DFT results

According to r2SCAN+rVV10, FeSb8(BF4)7F36 (space group Pm) has a bulk modulus of 17 GPa.

According to r²SCAN, orthorhombic Hf₃Co₂CuInSb₂ (space group Imm2) has a volume of 18.7 Å3/atom.